Calculated properties

At the RPBE//r2SCAN+rVV10 level, the reaction Co(C2H5)* + Cl* + C2H6(g) → Co(C2H5)2* + HCl(g) at a top Co atom (originally bonded to 5 Cl) on CoCl$_2$ (10$\bar{1}$4) surface (1.49 nm² surface cell) (remark: not checked against measurements; another spin state is close in energy; its electronic state is in doubt) shows a reaction energy of the ligand's uptake of 1.82 eV.